Computed values

- purple gold (AuAl2) in No. 225, 0.2 at.% Al-rich: PBEsol + transition-state theory with r2SCAN vibrations (remark: the same calculation in r2SCAN missed its lab check on diffusion in compounds; a lower path may exist) local Arrhenius slope at 300 °C, as an activation energy, of the net-transport (not tracer) diffusivity of Au 2.49 eV, log10 of the mass-transport (non-tracer) diffusion coefficient of Au in cm²/s at 100 °C -35.8, log10 of the mass-transport (non-tracer) diffusion coefficient of Au in cm²/s at 300 °C -24.1, log10 of the mass-transport (non-tracer) diffusion coefficient of Au in cm²/s at 400 °C -20.9